[r²SCAN+rVV10] (10-10)-oriented hexagonal Nb₂V₃Fe surface [P6₃/mmc], 4.3-Å-thick slab: work function = 4.21 eV
[PBEsol] (001)-oriented monoclinic Au₅Zn₂ surface [C2/c], 11.0-Å-thick slab: work function = 4.82 eV
[PBEsol] (100)-oriented tetragonal Ta₂RuPt surface [I4/mmm], 6.1-Å-thick slab: work function = 4.71 eV
[mBEEF] (100)-oriented orthorhombic BaMg₅Ga₂ surface [Immm], 11.2-Å-thick slab: work function = 3.37 eV
[r2SCAN] La₃AuZn₂, (110)-oriented slab, approx. thickness 8 Å, Cu instead of the outermost Au: work function = 3.02 eV
[PBEsol] (010)-oriented orthorhombic CuGe₂P₃ surface [Imm2], 11.3-Å-thick slab: work function = 4.92 eV
[PBEsol] (110)-oriented cubic TiCrMnAl surface [F-43m], 6.3-Å-thick slab (remark: doubtful): work function = 4.40 eV
[PBEsol] (110)-oriented tetragonal TaNiAl₂ surface [P4/mmm], 8.0-Å-thick slab: work function = 4.42 eV
[PBEsol] (100)-oriented tetragonal LuCuAs₂ surface [P4/nmm], 7.6-Å-thick slab: work function = 4.22 eV
[r²SCAN+rVV10] SnSiTe3 [P-31m], sheet, 2 layers: work function = 4.92 eV
[r2SCAN] HfTi₂Sb, (001)-oriented slab, slab thickness of about 8 Å, indexed in the ordered cell, Ti atoms nearest the surface replaced with Zr (remark: doubtful): work function = 3.82 eV
[r2SCAN] (100)-oriented monoclinic RhCuSe₄ surface [P2/m], 9.6-Å-thick slab: work function = 5.86 eV